- C13H17ClN2O3S in P-1: r2SCAN+rVV10 formation energy -0.24 eV per atom
- Zr2Co2Si in Cmmm: r2SCAN mean Bader basin volume (Zr) 14.3 Å³, mean Bader basin volume (Co) 15.5 Å³, mean Bader basin volume (Si) 20.4 Å³
- Sr2IrGe in Amm2: r2SCAN absorption of a small sphere in water (400 to 700 nm) 19 μm²/μm³, absorption of a small sphere in water (700 to 1350 nm) 5.3 μm²/μm³
- GdRuO3 in Pnma: r2SCAN volume 11.7 Å³ per atom